First-principles data

formula  symmetry  theory  result
orthorhombic Mn3Pd3Au2  Cmmm, no. 65  r2SCAN  principal component of the electric field gradient at the gold site 12.2 ×10²¹ V/m²; ηQ(Au) 0.92; unsigned quadrupole coupling constant (QCC) of Au 161 MHz; position of the highest-frequency peak in the gold NQR spectrum 91.3 MHz
CsFe(SeO4)2  P-3m1  r²SCAN + SOC  m_orb(Fe) for M ∥ a 0.014 Bohr magnetons; orbital contribution to the Fe magnetic moment with spins oriented along [0.50 1 0.41] 0.014 Bohr magnetons